First-principles data

Compound & Symmetry & Case & Functional & Result \\
\hline
AgY2Sc & P4/mmm & - & DFT (LDA) & density of electronic states g(E) within roughly 0.2 eV on either side of the Fermi level 1.520 states/eV per atom; mean Fermi speed 2.258 10⁵ m/s \\
Pd4S & P-42_1c & uniaxial [110] strain of +1% & DFT (LDA) & density of electronic states g(E) within roughly 0.2 eV on either side of the Fermi level 0.539 states/eV per atom \\
RuPt2Al4 & R-3m & uniaxial [0001] strain of -2% & DFT (LDA) & density of electronic states g(E) within roughly 0.2 eV on either side of the Fermi level 0.277 states/eV per atom \\
ordered Ge0.875Sn0.125 & Cm & - & DFT-HSE06 & density of electronic states g(E) within roughly 0.2 eV on either side of the Fermi level 0.005 states/eV per atom \\
SrAgSi3 & I4mm & - & DFT (LDA) & density of electronic states g(E) within roughly 0.2 eV on either side of the Fermi level 0.242 states/eV per atom \\
LaAuSb & P3m1 & - & DFT-HSE06 & density of electronic states g(E) within roughly 0.2 eV on either side of the Fermi level 0.459 states/eV per atom; mean Fermi speed 5.053 10⁵ m/s; Hill-averaged shear modulus GH 43.01 GPa; polycrystalline Young's modulus (Hill) 108.2 GPa; C11 163.1 GPa; C12 63.98 GPa \\
Au3Ag4 & Immm & uniaxial [010] strain of +3.6% & DFT-PBEsol & density of electronic states g(E) within roughly 0.2 eV on either side of the Fermi level 0.246 states/eV per atom; energy difference ΔE with respect to the unstrained lattice 4.459 meV per atom; uniaxial stress (tension positive) 2.490 GPa \\
Ta2WV2C5 & P3m1 & - & optPBE-vdW & density of electronic states g(E) within roughly 0.2 eV on either side of the Fermi level 0.829 states/eV per atom \\
InAlSe2Te & Cm & - & rVV10 & density of electronic states g(E) within roughly 0.2 eV on either side of the Fermi level 0.105 states/eV per atom \\
BaRuIrGe2 & I-4m2 & - & revTPSS & density of electronic states g(E) within roughly 0.2 eV on either side of the Fermi level 0.381 states/eV per atom \\
ZnPdNiIn & F-43m & - & HSEsol & density of electronic states g(E) within roughly 0.2 eV on either side of the Fermi level 0.331 states/eV per atom; mean Fermi speed 10.41 10⁵ m/s \\
ScNi4Ag & F-43m & - & OFR2 & density of electronic states g(E) within roughly 0.2 eV on either side of the Fermi level 1.065 states/eV per atom \\